| formula | functional | remark | adsorption energy from the free atom (negative if bound) [eV] |
|---|---|---|---|
| single Co adatom on a pseudomorphic Co overlayer one atomic layer thick on Cu(100) | GGA-PBEsol | the same calculation in r2SCAN+rVV10 missed its lab check on metal adatoms; the added element's arrangement is assumed | -5.472 |
| adsorbed Cu monomer on a pseudomorphic Ru double layer on Ir(111) | r²SCAN+rVV10 | this method missed its lab check on metal adatoms; the program warned about an electronic state; the added element's arrangement is assumed | -3.527 |